DFT (r2SCAN) run on Au substituting for Si at the Σ5 (310)[001] symmetric tilt grain boundary in diamond-cubic Si, substituting for Si 3.6 Å from the boundary plane, charge 0, one solute atom per 0.94 nm² (remark: not checked against measurements) finished: solute binding energy relative to a substitutional site in bulk Si, negative if bound = -0.15 eV